Compound, Symmetry, Theory, γ_surf [J m⁻²]
Al10Ba7 (0001), "R-3m, No. 166", DFT (PBE), 0.34